Computed values

Within DFT (LDA), neutral antisite Be on the B sublattice (site 3 of 3) in BeB2C2 [Pmmn, #59] (pure-element reservoirs, 40-atom supercell) (remark: doubtful: it includes the strain energy of another functional's geometry) is found to have a defect formation enthalpy ΔHf of 2.68 eV.
A neutral O interstitial in AgIn2 [Fm-3m] (24-atom cell, Ag-rich) was studied in DFT (PBEsol) (remark: doubtful), where its defect formation enthalpy ΔHf equals -0.86 eV.
A neutral W-site vacancy (next to 2 Ti and 12 W) in W5Ti3 [C2/m, #12] (24-site supercell, μ_Ti at the Ti-rich limit) was studied in hybrid DFT (HSE06) (remark: doubtful: it includes the strain energy of another functional's geometry), where its defect formation enthalpy ΔHf equals 4.91 eV.
Within PET-OMat-S (machine-learned potential), a neutral Se-site vacancy (site 1 of 3) in Ga8TeSe3S4 [Pm, #6] (pure-element reservoirs, 32-atom supercell) (remark: doubtful: it includes the strain energy of another functional's geometry) is found to have a defect formation enthalpy ΔHf of 2.54 eV.
A neutral Zn-site vacancy (site 2 of 2) in Zn2HgCd3Te6 [Pm, #6] (pure-element reservoirs, 24-atom supercell) was studied in DFT (r2SCAN), where its defect formation enthalpy ΔHf equals 2.51 eV.
Within DFT (r2SCAN), neutral antisite Cr on the In sublattice in InAu6Cr [P4/mmm, #123] (pure-element reservoirs, 32-atom supercell) (remark: not the ground state) is found to have a defect formation enthalpy ΔHf of 0.23 eV.
Within DFT (r2SCAN), a neutral N-site vacancy (site 3 of 3) in Ga6InN7 [R3, #146] (pure-element reservoirs, 28-atom supercell) is found to have a defect formation enthalpy ΔHf of 4.23 eV.
A neutral Al-site vacancy in Al2CuPtRu2 [Cmmm, #65] (pure-element reservoirs, 24-atom supercell) was studied in r²SCAN+SOC (remark: doubtful: it includes the strain energy of another functional's geometry), where its defect formation enthalpy ΔHf equals 4.19 eV.
A neutral As-site vacancy (site 3 of 3) in Ga2NAs [Pm, #6] (pure-element reservoirs, 24-atom supercell) was studied in r²SCAN+D3(BJ), where its defect formation enthalpy ΔHf equals 1.84 eV.
A neutral Zn-site vacancy in ZnZr4N3 [P6_3/mmc, #194] (pure-element reservoirs, 48-atom supercell) was studied in DFT (PBEsol), where its defect formation enthalpy ΔHf equals 2.16 eV.
Neutral antisite Cr on the Rh sublattice in RhCr2N [P-6m2, #187] (pure-element reservoirs, 36-atom supercell) was studied in BEEF-vdW (remark: doubtful: it includes the strain energy of another functional's geometry), where its defect formation enthalpy ΔHf equals 0.25 eV.
A neutral In vacancy (site 3 of 4) in CaLa2In9 [P4/mmm] (24-atom cell, from the pure elements) was studied in r²SCAN+SOC, where its defect formation enthalpy ΔHf equals 1.12 eV.
A neutral Nb-site vacancy in WNbS4 [P1, #1] (pure-element reservoirs, 36-atom supercell) was studied in rVV10, where its defect formation enthalpy ΔHf equals 6.23 eV.
A neutral Al-site vacancy (site 2 of 5) in Al5In3PAs7 [Pm, #6] (pure-element reservoirs, 32-atom supercell) was studied in hybrid DFT (HSE06) (remark: doubtful: it includes the strain energy of another functional's geometry), where its defect formation enthalpy ΔHf equals 4.67 eV.
Within SOGGA, a neutral Ti-site vacancy in TiYMg6 [P4/mmm, #123] (pure-element reservoirs, 32-atom supercell) (remark: doubtful: it includes the strain energy of another functional's geometry) is found to have a defect formation enthalpy ΔHf of 0.44 eV.
Within DFT (PBEsol), a neutral N-site vacancy (site 3 of 3) in PbN3Cl [P2_1/m, #11] (pure-element reservoirs, 40-atom supercell) (remark: doubtful) is found to have a defect formation enthalpy ΔHf of 0.38 eV.